Calculated properties

formula, space group, system, method, remark, result
Nb8Fe(010), Fmmm, 19.4 Å thick film, PBEsol, -, calculated energy band gap 0.00 eV
TaWMoSe6, Cm, "neutral vacancy on the Se sublattice (V_Se) (site 4 of 6), periodic cell with 27 atoms", optPBE-vdW, -, density of states within about 0.4 eV of the Fermi energy 0.412 states/eV per atom
CaMgF4(110), C2/c, 9.6 Å thick film, HSE06, -, calculated energy band gap 7.91 eV
SrPt4Ga2Al, R-3m, "Sr-site Na (Na_Sr), on 1 of 4 sublattice sites", LDA, doubtful: it includes the strain energy of another functional's geometry, energy of substitution 1.94 eV
Pb4Cd2Se3Te3, Cm, -, LDA, -, calculated gap between the highest occupied and lowest unoccupied levels 0.192 eV
In4AlP2Sb3(010), Imm2, 6.6 Å thick film, HISS+SOC, -, electron affinity (EA) 4.48 eV
LaAgO(100), P4/nmm, 6.0 Å thick film, MACE-MPA-0 (machine-learned potential), -, surface energy per unit area 0.69 J m⁻²
RaAg2SnSe4(010), I222, 11.3 Å thick film, PBEsol, -, electron affinity (EA) 4.10 eV
Cu2GeS3(010), Imm2, 22.1 Å thick film, r2SCAN, -, surface energy per unit area 0.38 J m⁻²
Ca2ZrPd9, P4/mmm, "neutral Zr-on-Ca antisite, 24-atom cell", r2SCAN, -, density of states within about 0.4 eV of the Fermi energy 0.528 states/eV per atom
Ir3Zn2(10-11), R-3m, 7.1 Å thick film, PBEsol, -, surface energy per unit area 2.47 J m⁻²
PdAl3(100), Pnma, 13.4 Å thick film, LDA, doubtful: it includes the strain energy of another functional's geometry, surface energy per unit area 1.74 J m⁻²
YPt2Cu, I4/mmm, -, PBEsol, -, Debye temperature from elastic wave velocities 263.2 K
Mg2LaSnGe(100), I4mm, 11.0 Å thick film, r2SCAN, -, E_vac − E_F 3.68 eV
YPd7, Fm-3m, "neutral Y vacancy, 32-atom cell", PBEsol, doubtful, density of states within about 0.4 eV of the Fermi energy 1.187 states/eV per atom
Ta5Mo4Co, -, "(110)-oriented film, t ≈ 9 Å, outermost Co atoms replaced with Ni", HSE06, -, density of states within about 0.2 eV of the Fermi energy 0.556 states/eV per atom
BaSrFe4Se8, P4/m, -, SevenNet-0 (machine-learned potential), not the ground state; doubtful: the cell and its end members may not have kept one structure, enthalpy of mixing ΔH_mix from the I4/m end members BaFe2Se4 and SrFe2Se4 -0.807 meV per atom
Pd3Ag8(100), C2/m, 8.6 Å thick film, mBEEF, doubtful: it includes the strain energy of another functional's geometry, surface energy per unit area 0.97 J m⁻²
In2GaN3, P-4m2, -, r2SCAN, -, a 3.402 Å; lattice parameter c 14.60 Å
Sr2Sc2O5, C2/m, "neutral vacancy on the O sublattice (V_O) (4-fold site), relative to the pure elements, supercell of 36 atoms", r2SCAN+D3(BJ)-ATM, -, ΔE_f 6.76 eV
ZrRh3Zn2, P-3m1, "(10-10) surface, 7.5 Å film", r2SCAN, -, density of states within about 0.2 eV of the Fermi energy 0.410 states/eV per atom
Ag4SiSe4, Cm, -, HSE06, -, calculated energy band gap 0.96 eV
Au5Ag4Ge(101), P4/mmm, 11.4 Å thick film, r2SCAN, -, average nearest-neighbor distance 2.781 Å; separation of the film's two opposite outermost atomic planes 11.50 Å; separation of the closest pair of atoms 2.706 Å
AuCuSeS3, P21/m, "(001) surface, 7.6 Å film", PBEsol, -, ionization energy 5.01 eV
Sr2Pd2Ga(100), C2/c, 9.8 Å thick film, PBEsol, -, density of states within about 0.2 eV of the Fermi energy 0.514 states/eV per atom
BaCa, R-3m, "Ca-site Y (Y_Ca), on 1 of 16 sublattice sites", rev-vdW-DF2, -, density of states within about 0.4 eV of the Fermi energy 1.401 states/eV per atom
AgAl3(101), P4/nmm, 11.3 Å thick film, r2SCAN+SOC, doubtful, density of states within about 0.2 eV of the Fermi energy 0.354 states/eV per atom
V5WRu4, P4/mmm, -, PBEsol, without LO-TO splitting, highest phonon wavenumber at q = 0 (without LO–TO splitting) 293 cm^-1
Mg4PdAl(100), I422, 6.7 Å thick film, MS-B86bl, doubtful, density of states within about 0.2 eV of the Fermi energy 0.432 states/eV per atom
HfPo, P63/mmc, "(11-20) surface, 3.7 Å film", r2SCAN, -, density of states within about 0.4 eV of the Fermi energy 1.307 states/eV per atom
Co6Cu, C2/m, -, HSE06, -, density of states within about 0.2 eV of the Fermi energy 0.277 states/eV per atom; spin polarisation in the vicinity of the Fermi level -23.93 %; largest single-site spin moment (m_max) 2.097 Bohr magnetons
TaNbMoS5Se, P1, -, rVV10, -, density of states within about 0.4 eV of the Fermi energy 0.634 states/eV per atom; Voigt–Reuss–Hill shear modulus 29.77 GPa; isotropic Young's modulus in the Voigt–Reuss–Hill (VRH) scheme 75.15 GPa; highest Γ-point phonon frequency of the simulation cell 370.0 cm^-1; enthalpy of mixing ΔH_mix from the Cm end members Ta2MoS5Se and Nb2MoS5Se -0.385 meV per atom; Hill-averaged Poisson ratio 0.262